Simulation summary

Compound; Symmetry; System; Theory; Remark; Shortest Cd–O bond length, q = +2 [Å]; off-center distance of the Cd dopant, charge state +2 [Å]; Shortest Cd–O bond length, q = -2 [Å]; off-center distance of the Cd dopant, charge state -2 [Å]
lead zirconium titanium oxide (Pb2ZrTiO6); R3m, #160; Zr-site Cd (CdZr); DD-RSH-CAM; this charge state isn't settled; 2.11; 0.19; 2.14; 0.11